| Compound | System | Functional | Remark | Result |
|---|---|---|---|---|
| low-density amorphous InGaZnO4 (4.75 g/cm³) | Ga atom (bonded to 4 O; 3.94 Å from the defect) at an O vacancy holding two H (charge +2; as one H on metal and a hydroxyl; the missing O was bonded to 2 In, 1 Ga and 1 Zn; nearest metals Zn at 2.0 Å, Ga at 2.1 Å, In at 2.6 Å, In at 2.7 Å and Ga at 3.3 Å) | DFT (r2SCAN) | such values missed their lab check; a learned potential made the glass | quadrupole coupling C_Q of ⁷¹Ga 10.3 MHz; field-gradient asymmetry η 0.63 |
| amorphous form of Ga2O3 | Ga atom (bonded to 5 O; 2.46 Å from the defect) at interstitial H (charge -1; as a hydroxyl; nearest metals Ga at 2.4 Å, Ga at 2.5 Å, Ga at 2.5 Å, Ga at 2.6 Å and Ga at 2.7 Å) | LAK on r²SCAN geometries | such values missed their lab check; a learned potential made the glass; metals trap two of the electrons, and in HSE06 such forms are almost never as stable as charge +1; includes a lasting rearrangement of the glass | quadrupole coupling C_Q of ⁷¹Ga -12.8 MHz |
| a-InGaZnO (In:Ga:Zn = 1:3:2) | Ga atom (bonded to 4 O; 2.47 Å from the defect) at an O vacancy holding one H (charge -1; as H on metal; the missing O was bonded to 1 In, 1 Ga and 1 Zn; nearest metals Zn at 1.8 Å, In at 2.3 Å, Ga at 2.8 Å, Zn at 3.2 Å and Ga at 3.5 Å) | DFT (r2SCAN) | such values missed their lab check; a learned potential made the glass; metals trap two of the electrons, and in HSE06 such forms are almost never as stable as charge +1; includes a lasting rearrangement of the glass | quadrupole coupling C_Q of ⁷¹Ga 20.7 MHz; field-gradient asymmetry η 0.84 |